{"formula": "IrO₂ (iridium(IV) oxide)", "sg": "P4₂/mnm", "case": "vacancy-mediated migration of Sc, occupying the Ir lattice site, associated with a missing Ir atom", "xc": "DFT-r2SCAN", "remark": "this method missed its lab check", "extrinsic diffusion activation energy (fixed vacancy concentration) [eV]": 4.81}
{"formula": "Ni₃Si (trinickel silicide)", "sg": "Pm3̄m", "case": "vacancy-mediated migration of W, occupying the Ni lattice site, associated with a missing Ni atom", "xc": "PBEsol on r²SCAN geometries", "remark": "the same calculation in r2SCAN missed its lab check; an upper bound", "extrinsic diffusion activation energy (fixed vacancy concentration) [eV]": 0.75}
{"formula": "NiAl (nickel monoaluminide)", "sg": "Pm3̄m", "case": "vacancy-mediated migration of Ca, occupying the Al lattice site, associated with a missing Al atom", "xc": "optB86b-vdW on r²SCAN geometries", "remark": "the same calculation in r2SCAN missed its lab check", "extrinsic diffusion activation energy (fixed vacancy concentration) [eV]": 1.50}
{"formula": "VN", "sg": "P-6m2", "case": "Re migration by the vacancy mechanism, on V's site, paired with a vacancy of V", "xc": "optB86b-vdW on r²SCAN geometries", "remark": "the same calculation in r2SCAN missed its lab check", "extrinsic diffusion activation energy (fixed vacancy concentration) [eV]": 2.48}
{"formula": "WSi2", "sg": "I4/mmm", "case": "Re migration by the vacancy mechanism, on W's site, paired with a vacancy of W", "xc": "optB86b-vdW on r²SCAN geometries", "remark": "the same calculation in r2SCAN missed its lab check; may not be converged with the cell's size; a structure wasn't relaxed in its final electronic state; an upper bound", "extrinsic diffusion activation energy (fixed vacancy concentration) [eV]": 6.48}
{"formula": "Ti₂N (dititanium nitride)", "sg": "P4₂/mnm", "case": "vacancy-mediated migration of Cd, occupying the Ti lattice site, associated with a missing Ti atom", "xc": "DFT-r2SCAN", "remark": "this method missed its lab check", "extrinsic diffusion activation energy (fixed vacancy concentration) [eV]": 1.34}
{"formula": "Ti₂CN", "sg": "I4₁/amd", "case": "vacancy-mediated migration of Au, atomically ordered alloy, impurity substituting for titanium and paired with a vacant titanium site", "xc": "DFT-r2SCAN", "remark": "this method missed its lab check", "extrinsic diffusion activation energy (fixed vacancy concentration) [eV]": 2.60}
{"formula": "Al₃Ni₂", "sg": "P3̄m1", "case": "vacancy-mediated migration of Pt, occupying the Al lattice site, associated with a missing Al atom", "xc": "PBEsol on r²SCAN geometries", "remark": "the same calculation in r2SCAN missed its lab check; an upper bound", "extrinsic diffusion activation energy (fixed vacancy concentration) [eV]": 0.90}
{"formula": "OsAl", "sg": "Pm-3m", "case": "La migration by the vacancy mechanism, on Al's site, paired with a vacancy of Al", "xc": "optB86b-vdW on r²SCAN geometries", "remark": "the same calculation in r2SCAN missed its lab check; an upper bound", "extrinsic diffusion activation energy (fixed vacancy concentration) [eV]": 3.18}
{"formula": "TaSi2", "sg": "P6222", "case": "Ca migration by the vacancy mechanism, on Si's site, paired with a vacancy of Si", "xc": "optB86b-vdW on r²SCAN geometries", "remark": "the same calculation in r2SCAN missed its lab check", "extrinsic diffusion activation energy (fixed vacancy concentration) [eV]": 0.62}
{"formula": "NiSi2", "sg": "Fm-3m", "case": "La migration by the vacancy mechanism, on Si's site, paired with a vacancy of Si", "xc": "optB86b-vdW on r²SCAN geometries", "remark": "the same calculation in r2SCAN missed its lab check; an upper bound", "extrinsic diffusion activation energy (fixed vacancy concentration) [eV]": -0.95}
{"formula": "TiN (titanium(III) nitride)", "sg": "Fm3̄m", "case": "vacancy-mediated migration of Os, occupying the Ti lattice site, associated with a missing Ti atom", "xc": "PBEsol on r²SCAN geometries", "remark": "the same calculation in r2SCAN missed its lab check", "extrinsic diffusion activation energy (fixed vacancy concentration) [eV]": 3.43}
{"formula": "AlSc", "sg": "Pm3̄m", "case": "vacancy-mediated migration of Ca, initial configuration Ca on Al site plus V(Al), ground-state pair has Ca shifted to the Sc site", "xc": "DFT-r2SCAN", "remark": "this method missed its lab check; the whole cell distorts, so it may depend on the cell's size; an upper bound", "extrinsic diffusion activation energy (fixed vacancy concentration) [eV]": 2.75}
{"formula": "NbC (columbium carbide)", "sg": "Fm3̄m", "case": "vacancy-mediated migration of Ir, occupying the C lattice site, associated with a missing C atom", "xc": "PBEsol on r²SCAN geometries", "remark": "the same calculation in r2SCAN missed its lab check; the ideal crystal is unstable in this method", "extrinsic diffusion activation energy (fixed vacancy concentration) [eV]": 2.64}
{"formula": "WC", "sg": "P-6m2", "case": "Ti migration by the vacancy mechanism, on W's site, paired with a vacancy of W", "xc": "PBEsol on r²SCAN geometries", "remark": "the same calculation in r2SCAN missed its lab check; may not be converged with the cell's size", "extrinsic diffusion activation energy (fixed vacancy concentration) [eV]": 3.50}
{"formula": "TiSi₂ (titanium disilicide)", "sg": "Fddd", "case": "vacancy-mediated migration of Ir, substitutional on the Ti site, paired with V_Ti, lattice parameters a < b < c", "xc": "RPBE on r²SCAN geometries", "remark": "the same calculation in r2SCAN missed its lab check; an upper bound", "extrinsic diffusion activation energy (fixed vacancy concentration) [eV]": 3.38}
{"formula": "RuSi (ruthenium monosilicide)", "sg": "Pm3̄m", "case": "vacancy-mediated migration of Y, occupying the Ru lattice site, associated with a missing Ru atom", "xc": "DFT-r2SCAN", "remark": "this method missed its lab check; may not be converged with the cell's size; an upper bound", "extrinsic diffusion activation energy (fixed vacancy concentration) [eV]": 2.51}